Zn2SnO4 (P4122) with 6.25% of the Zn sites occupied by Mo (1.5×10²¹ cm⁻³), periodic array of neutral dopants, site beside 6 O, at the undoped r2SCAN lattice by DFT-r2SCAN (remark: the same calculation in HSE06 missed its lab check) => [m_opt(SOC) − m_opt(no SOC)]/m_opt(no SOC) for the rigid-band pristine host with the same number of electrons 0.0 %
GaSb (F-43m) with Zn on 1.56% of the Ga sites (2.7×10²⁰ cm⁻³), periodic array of neutral dopants, at the undoped r2SCAN+rVV10 lattice by DFT-r2SCAN (remark: the same calculation in HSE06 missed its lab check) => SOC correction to m*_opt for the undoped host with rigid bands filled to the same hole density 24 %
heavily doped BP (F-43m) with 1.56% substitution of P by S ([S] = 6.7×10²⁰ cm⁻³), periodic array of neutral dopants, at the undoped r2SCAN lattice by DFT-r2SCAN (remark: the same calculation in HSE06 missed its lab check) => [m_opt(SOC) − m_opt(no SOC)]/m_opt(no SOC) for the rigid-band pristine host with the same number of electrons 0.0 %